Computed values

1. chalcopyrite LiInS₂: PBEsol low-frequency dielectric constant 8
2. Be₂Zn₂TeSe₃ (Pm), -2% biaxial strain parallel to (100): r2SCAN low-frequency dielectric constant 9
3. BaBO₃ (P1), at 4.5 GPa: r2SCAN low-frequency dielectric constant 8
4. CaIn₂O₄ (Cmcm): r²SCAN+D4 low-frequency dielectric constant 18
5. CsBe₄P₂As (P4/mmm): PBEsol (remark: doubtful) low-frequency dielectric constant 14
6. Ba₂MgS₂Br₂ (I4/mmm): PBEsol low-frequency dielectric constant 14
7. Si3GeN4O2 (P1): r2SCAN low-frequency dielectric constant 7
8. ZnAlNO (Pmc2₁): PBEsol low-frequency dielectric constant 10